DFT results

formula  space group  method  average distance from Te to its 3 nearest neighbors [Å]  average distance from Se to its 3 nearest neighbors [Å]
Bi2Te2Se  Cm  r2SCAN+D3(BJ)  3.082  3.011